Calculated properties

| Formula | Symmetry | Case | Method | Result |
|---|---|---|---|---|
| Mg4Pd3Au | R-3m | (11-20) surface, 11.2 Å film | HSE06 | calculated band gap 0.0 eV |
| IrBiTe | P213 | (001) surface, 16.3 Å film | PBEsol | surface energy 1.0 J/m2 |
| cubic Ti<sub>2</sub>Ni intermetallic | Fd-3m | As<sub>Ni</sub>, 1 out of 8 | PBEsol | density of states within about 0.4 eV of the Fermi level 1.359 states/eV per atom |
| monoclinic BaCo<sub>2</sub>O<sub>3</sub> (barium cobalt oxide) | P2/m | - | HISS | net magnetic moment 0.3 μB/atom |
| orthorhombic Ir<sub>3</sub>B<sub>2</sub> (iridium boride) | Fdd2 | (010) face, 12.0 Å thick layer | LDA | work function 5.5 eV |
| tetragonal Nb<sub>4</sub>CuSi (niobium copper silicide) | P4/mcc | - | r²SCAN+SOC | density of states within about 0.4 eV of the Fermi level 0.830 states/eV per atom |
| orthorhombic HfNi<sub>5</sub>RuZn intermetallic | Amm2 | - | MACE-MPA-0 (machine-learned potential) | volume 13 Å³/atom |
| LiCa5Zn5Sn | Imm2 | - | PBEsol | mean distance from Li to its 14 nearest neighbours 3.202 Å |